Simulation summary

Compound & Symmetry & Case & Method & Remark & Result \\
\hline
C36 NbZn2 & - & (10-13)-oriented surface & r²SCAN & - & surface energy 2.18 J/m² \\
ScTaC2 & No. 141 & - & r²SCAN & - & volume 11.6 Å³ per atom \\
Cs2S2 & No. 71 & - & diffusion Monte Carlo on cohesion (with LDA's fixed nodes, against r²SCAN) & - & correction by diffusion Monte Carlo to the cohesive energy 0.09 eV per atom \\
MgBeSe2 & Pna21 & - & r²SCAN & - & density 3.71 g/cm³; energy above competing phases 39 meV/atom; cohesive energy 3.81 eV/atom \\
YCo3Ni2 & No. 191 & - & r²SCAN & - & magnetic moment 0.96 μB per atom \\
Mg5Te4Se & P3m1 & - & HSE & - & computed least direct gap 2.71 eV \\
KSmO2 & No. 166 & - & HSE06, without spin-orbit coupling & 4f levels left out & computed band gap in the cell 5.28 eV \\
Y3Zn2Ga9 & Immm & - & r²SCAN & - & formation energy -0.50 eV per atom \\